Calculated properties

| compound | symmetry | functional | result |
|---|---|---|---|
| Al2AsSb | R3m | SG4 | ΔHf -0.2 eV/atom |
| CsKAgAs | Ama2 | DFT (r2SCAN) | highest Γ-point phonon frequency of the simulation cell 216.6 1/cm; Cs₂AgAs–K₂AgAs mixing energy (Cmcm endmembers as reference) 25.65 meV/atom |
| Hg4ZnSSe4 | R3m | Stillinger-Weber (force field) | c44 17.49 GPa; νH 0.338; polycrystalline longitudinal sound velocity 3.340 km/s; vt (polycrystal) 1.653 km/s; elastic Debye temperature θD 185.7 K |
| LiAgS | F-43m | DFT (r2SCAN) | ΔHf -0.6 eV/atom |